Simulation summary

La9In3N2 (P-3m1), C substituting for N, 1 in 4
functional: r2SCAN meta-GGA
density of electronic states g(E) within roughly 0.4 eV on either side of the Fermi level: 0.794 states/eV per atom

Sr4MgZnSb2As2 (Cm)
functional: HSE06 hybrid DFT
E_mix (ref. Sr4MgZnSb4 and Sr4MgZnAs4, both Cm): 1.704 meV atom⁻¹

RbSnInCl6 (11-20) (P312), film thickness 10.6 Å
functional: DFT (PBEsol)
surface formation energy: 0.11 J m-2

BaRh2GaAs (1 0 0) (I4mm), film thickness 8.4 Å
functional: HSE06 hybrid DFT
vacuum work function: 3.81 eV

Sr2Pt2Sb3As (Amm2)
functional: DFT (PBEsol)
V/N: 25.0 Å^3/atom

FePt2Ni6 (0 0 1) (C2/m), film thickness 14.4 Å
functional: SevenNet-0 (machine-learned potential)
surface formation energy: 1.60 J m-2

Rb2ZrBr3Cl3 (Fmm2)
functional: DFT (PBEsol)
V/N: 31.1 Å^3/atom

RhPtPd6 (P4/mmm), neutral Pd-site vacancy (next to 8 Pd and 4 Pt), relative to the pure elements, supercell of 32 atoms
functional: r2SCAN meta-GGA
defect formation energy: 1.30 eV

HfZr3S8 (R-3m), sheet, 1 layer
functional: HSE12
calculated band gap: 2.27 eV

Ti2PtPd (Cmmm), substitutional Au on the Pd site, 1 out of 8
functional: HSEsol
density of electronic states g(E) within roughly 0.4 eV on either side of the Fermi level: 0.803 states/eV per atom

manganese aluminum (I41/amd)
functional: DFT (PBEsol)
magnetic moment per atom: 1.29 Bohr magnetons per atom

In2Ga2Se3Te (Cm), neutral Se on the Te site, supercell of 48 atoms
functional: rev-vdW-DF2
calculated widest band gap in the vicinity of the Fermi level: 0.340 eV
calculated electronic gap between occupied and empty levels: 0.340 eV

marcasite-type nickel diselenide (Pnnm)
functional: HISS+SOC
density of electronic states g(E) within roughly 0.2 eV on either side of the Fermi level: 0.119 states/eV per atom

MnAlB (C2/m), (010) surface, 4.4 Å film
functional: HSE06 hybrid DFT
magnetic moment per atom: 0.89 Bohr magnetons per atom

TiV4Pt5 (P4/mmm)
functional: MACE-MPA-0 (machine-learned potential)
single-crystal elastic constant C44: 134.1 GPa
VRH Poisson's ratio: 0.288
polycrystalline longitudinal elastic wave velocity vl: 5.257 km/s
polycrystalline shear wave velocity: 2.867 km/s
Debye temperature from elastic wave velocities: 390.4 K

Rb2ReBr6 (1 1 1) (Fm-3m), film thickness 12.1 Å
functional: HSE06 hybrid DFT
remark: not the ground state
ionization energy: 6.53 eV

orthorhombic perovskite yttrium scandate (0 0 1), film thickness 8.1 Å
functional: r2SCAN+D3(BJ)
calculated minimum direct energy gap: 4.217 eV

TiNbCo4Al2 (P-4m2), substitutional Ta on the Nb site, 1 out of 4
functional: r2SCAN meta-GGA
substitution energy: -0.14 eV

ZrTiSiGe (Pm), (010) surface, 12.9 Å film
functional: DFT (PBEsol)
density of electronic states g(E) within roughly 0.2 eV on either side of the Fermi level: 0.489 states/eV per atom

SrRu2GeAs (I4mm), neutral As-site vacancy, relative to the pure elements, supercell of 25 atoms
functional: rev-vdW-DF2
remark: doubtful: it includes the strain energy of another functional's geometry
defect formation energy: 4.05 eV

CoNi2, (0001) film, about 12 Å thick ({111} on the underlying cubic axes), with Cu for the outermost Ni
functional: DFT-LDA
vacuum work function: 5.32 eV

Ag3CuIn8 (P422)
functional: r2SCAN meta-GGA
density of electronic states g(E) within roughly 0.4 eV on either side of the Fermi level: 0.359 states/eV per atom

Cs2AgCuBr3Cl3 (Fmm2)
functional: DFT (PBEsol)
ΔEf: -1.13 eV per atom

HfZr2Ta3N6 (P3m1), substitutional Ru on the Ta site (site 1 of 3), 1 out of 12
functional: r2SCAN meta-GGA
substitution energy: 3.86 eV

LaAu4Ag2 (I4/mmm)
functional: r2SCAN-L
calculated band gap: 0.00 eV

Ni3Sn2 (10-11) (R-3m), film thickness 17.6 Å
functional: DFT-LDA
remark: doubtful: it includes the strain energy of another functional's geometry
surface formation energy: 1.40 J m-2

Hf2Zr2TaS10 (P-3m1), neutral S-site vacancy (site 2 of 5), supercell of 45 atoms
functional: rVV10
density of electronic states g(E) within roughly 0.4 eV on either side of the Fermi level: 0.220 states/eV per atom

In2Te, film with its surfaces parallel to the (110) planes, thickness of about 12 Å, with substitution of the outermost In by Ag
functional: HSE06 hybrid DFT
calculated band gap: 0.00 eV

InAl2P3 (Cc)
functional: PET-OMAD-S (machine-learned potential)
GH: 36.69 GPa
polycrystalline Young's modulus (Hill): 94.88 GPa
VRH Poisson's ratio: 0.293
Vickers hardness predicted by an empirical model: 5.540 GPa
polycrystalline longitudinal elastic wave velocity vl: 6.160 km/s
polycrystalline shear wave velocity: 3.333 km/s

Ba2Cu3O5 (1 0 0) (Cmmm), film thickness 7.9 Å
functional: DFT (PBEsol)
density of electronic states g(E) within roughly 0.2 eV on either side of the Fermi level: 0.775 states/eV per atom

Y8ZnTe4Se3 (R-3m), neutral Zn-on-Y antisite (next to 2 Se, 3 Te and 1 Zn), 32-atom cell, from the pure elements
functional: GAM
remark: doubtful: it includes the strain energy of another functional's geometry
defect formation energy: 1.73 eV

Fe2CoGe (F-43m), (110) surface, 4.0 Å film
functional: DFT-LDA
remark: doubtful
density of electronic states g(E) within roughly 0.2 eV on either side of the Fermi level: 1.084 states/eV per atom
spin polarization P close to the Fermi level: -44.52 %